First-principles data

With rev-vdW-DF2, we obtain for a (100)-oriented surface of Ga2 N1 Ta4 in Pbam (slab thickness = 10.8 Å) an average DOS within approximately ±0.2 eV of the Fermi level of 0.631 states/eV per atom. With HSE, we obtain for ilmenite-type ZnGeO$_{3}$ a computed maximum gap around the Fermi energy of 4.446 eV and a computed occupied-unoccupied gap of 4.446 eV. Calculations on Br1 Cl3 Fr3 K1 in Amm2 with GGA-PBEsol yield a Voigt–Reuss–Hill shear modulus of 6.40 GPa, a Young's modulus (Voigt–Reuss–Hill average) of 16.69 GPa, a maximum zone-centre vibrational frequency of the computational cell of 142.4 cm-1, a mixing energy relative to Fr$_{3}$KBr$_{4}$ and Fr$_{3}$KCl$_{4}$ in the Cmmm structure of 0.175 meV per atom, a Poisson's ratio (Voigt–Reuss–Hill average) of 0.305 and a polycrystalline longitudinal sound velocity of 2.261 km/s. With PBEsol+DMFT, we obtain for Zr3Co3ZnHg2 in Amm2 a largest persistent d-electron local moment in the paramagnet of 0.378 Bohr magnetons, a maximum instantaneous local moment of a d shell of 1.430 Bohr magnetons and a m*/m$_{band}$ of 1.352. Calculations on Cd6 S5 Se1 in Pmmm with HSE yield a computed maximum gap around the Fermi energy of 0.899 eV and a computed occupied-unoccupied gap of 0.899 eV. Calculations on a neutral Ga vacancy in Zr2PtGa3 in P63/mmc (36-atom cell) with r²SCAN yield an average outward relaxation of the first-neighbor shell around the defect of -0.052 Å and a maximum displacement of a host atom from its unrelaxed position of 0.197 Å. Calculations on a (100)-oriented surface of Au2 Ba1 Mg1 Zn1 in I$\bar{4}$m2 (slab thickness = 6.5 Å) with LDA yield an average DOS within approximately ±0.2 eV of the Fermi level of 0.434 states/eV per atom. With LDA, we obtain for a (100)-oriented surface of Cs3 I5 Rb2 in C2/m (slab thickness = 7.6 Å) (remark: doubtful: it includes the strain energy of another functional's geometry) a γ$_{surf}$ of 0.27 J m-2.